Simulation summary

Formula & Symmetry & Functional & Formation energy [eV/atom] \\
\hline
hexagonal ZnTa$_{3}$S$_{6}$ & P6$_{3}$22 & r²SCAN & -1.2 \\